| Crystal | Space group | Case | Method | Result | lab value |
|---|---|---|---|---|---|
| ordered ZrI0.5Br1.5 | Pm, #6 | - | r²SCAN+rVV10 | mass per unit volume 5.51 g/cm³; decomposition energy ΔEd (compound minus competing phases) 26 meV/atom; E_coh 4.35 eV atom⁻¹ | - |
| GaVF3 | R3m, #160 | - | r²SCAN+U | mass per unit volume 4.10 g/cm³; decomposition energy ΔEd (compound minus competing phases) 180 meV/atom | - |
| Cl2·2H2O | Cm, #8 | - | r²SCAN+D4 | mass per unit volume 1.48 g/cm³; decomposition energy ΔEd (compound minus competing phases) 23 meV/atom | - |
| CdAuI3 | I4_122, #98 | - | PBE | mass per unit volume 1.63 g/cm³; decomposition energy ΔEd (compound minus competing phases) 19 meV/atom; E_coh 1.93 eV atom⁻¹ | - |
| TiMnSb | P4/nmm, #129 | - | r²SCAN | mass per unit volume 6.73 g/cm³; decomposition energy ΔEd (compound minus competing phases) -26 meV/atom; E_coh 3.89 eV atom⁻¹; N(EF) 0.43 per eV per atom | - |
| LiHfSe2 | R-3m, #166 | - | r²SCAN | mass per unit volume 7.19 g/cm³; decomposition energy ΔEd (compound minus competing phases) 22 meV/atom; E_coh 4.70 eV atom⁻¹; N(EF) 0.34 per eV per atom | - |
| V3B4As2 | P-3m1, #164 | - | PBE | mass per unit volume 6.05 g/cm³; decomposition energy ΔEd (compound minus competing phases) 82 meV/atom; E_coh 5.79 eV atom⁻¹; N(EF) 0.64 per eV per atom | - |
| Fe4Br3F5 | P1, #1 | - | r²SCAN+rVV10 | mass per unit volume 4.19 g/cm³; decomposition energy ΔEd (compound minus competing phases) 76 meV/atom; E_coh 4.06 eV atom⁻¹ | - |
| Ba3GaS4Cl | Pnma, #62 | - | r²SCAN+rVV10 | mass per unit volume 4.34 g/cm³; decomposition energy ΔEd (compound minus competing phases) -32 meV/atom; E_coh 4.79 eV atom⁻¹ | - |
| Sc2Al4O9 | P-3c1, #165 | - | r²SCAN | mass per unit volume 3.95 g/cm³; decomposition energy ΔEd (compound minus competing phases) 110 meV/atom; E_coh 6.58 eV atom⁻¹ | - |
| BiInTe2 | R-3m, #166 | - | r²SCAN+rVV10 | mass per unit volume 7.33 g/cm³; decomposition energy ΔEd (compound minus competing phases) 44 meV/atom; E_coh 2.84 eV atom⁻¹; N(EF) 0.03 per eV per atom | - |
| V2W15P3 | Amm2, #38 | - | r²SCAN | mass per unit volume 16.08 g/cm³; decomposition energy ΔEd (compound minus competing phases) 34 meV/atom | - |
| MgFe2F7 | P-1 | - | r²SCAN+U | mass per unit volume 3.82 g/cm³; decomposition energy ΔEd (compound minus competing phases) 28 meV/atom | - |
| TlB2F7 | P3_1, #144 | - | r²SCAN | mass per unit volume 4.18 g/cm³; decomposition energy ΔEd (compound minus competing phases) 6 meV/atom; E_coh 4.95 eV atom⁻¹ | - |
| Cs3As7 | P21/m | - | r²SCAN+rVV10 | mass per unit volume 4.07 g/cm³; decomposition energy ΔEd (compound minus competing phases) 38 meV/atom; E_coh 2.84 eV atom⁻¹ | - |
| Ta2Ni3Si | P63/mmc | - | PBEsol | mass per unit volume 12.41 g/cm³; N(EF) 1.30 per eV per atom | - |
| Lu2HgS4 | Fd-3m, #227 | - | r²SCAN | mass per unit volume 6.63 g/cm³; E_coh 4.73 eV atom⁻¹ | - |
| ScFe2Ga | Fm-3m, #225 | - | PBE | mass per unit volume 6.82 g/cm³; decomposition energy ΔEd (compound minus competing phases) 211 meV/atom; E_coh 4.27 eV atom⁻¹; N(EF) 1.41 per eV per atom | - |
| ReO2 | Pbcn | - | PBEsol | mass per unit volume 11.73 g/cm³; N(EF) 0.31 per eV per atom | density = 11.4 g/cm³ (orthorhombic, 298 K) |
| KNbV2O8 | Pnma, #62 | - | r²SCAN+rVV10 | mass per unit volume 3.74 g/cm³; decomposition energy ΔEd (compound minus competing phases) 20 meV/atom; E_coh 6.02 eV atom⁻¹ | - |
| Rb4ZnO3 | Cc, #9 | - | PBE | mass per unit volume 3.85 g/cm³; decomposition energy ΔEd (compound minus competing phases) 26 meV/atom; E_coh 2.84 eV atom⁻¹ | - |
| Zr5SnSb3 | P6_3/mcm, #193 | - | r²SCAN | mass per unit volume 7.84 g/cm³; decomposition energy ΔEd (compound minus competing phases) 3 meV/atom; E_coh 5.13 eV atom⁻¹; N(EF) 0.66 per eV per atom | - |
| NaTlRe2O8 | I-4, #82 | - | r²SCAN | mass per unit volume 6.17 g/cm³; decomposition energy ΔEd (compound minus competing phases) 20 meV/atom; E_coh 5.22 eV atom⁻¹ | - |
| Tl2PbTeBr2 | P3m1, #156 | - | r²SCAN | mass per unit volume 6.82 g/cm³; E_coh 2.78 eV atom⁻¹ | - |
| RePN4 | I-4, #82 | - | r²SCAN+rVV10 | mass per unit volume 4.19 g/cm³; E_coh 5.17 eV atom⁻¹ | - |
| BaYCo2O5 | P4/mmm, #123 | - | PBE | mass per unit volume 6.27 g/cm³; decomposition energy ΔEd (compound minus competing phases) 86 meV/atom; E_coh 5.55 eV atom⁻¹; N(EF) 1.05 per eV per atom | - |
| Nb3Cu2Ga4 | R-3m, #166 | spin polarisation off | r²SCAN | mass per unit volume 8.59 g/cm³; E_coh 4.57 eV atom⁻¹; N(EF) 0.313 per eV per atom | - |
| ScPtSn | P-62m | - | r²SCAN | mass per unit volume 10.17 g/cm³; decomposition energy ΔEd (compound minus competing phases) 36 meV/atom; E_coh 5.39 eV atom⁻¹; N(EF) 0.32 per eV per atom | - |
| Cd2P3I | C2/c, #15 | - | r²SCAN+D4 | mass per unit volume 5.16 g/cm³; decomposition energy ΔEd (compound minus competing phases) -8 meV/atom | - |
| Zr2ZnGa7 | Pmmm, #47 | - | PBE | mass per unit volume 6.82 g/cm³; decomposition energy ΔEd (compound minus competing phases) 35 meV/atom; E_coh 3.55 eV atom⁻¹; N(EF) 0.34 per eV per atom | - |
| Na2Li2SrP2 | R-3m, #166 | - | LAK | mass per unit volume 2.40 g/cm³; decomposition energy ΔEd (compound minus competing phases) 1 meV/atom | - |
| ZnTiF6 | R-3 | no spin | r²SCAN | mass per unit volume 3.63 g/cm³; E_coh 4.71 eV atom⁻¹ | - |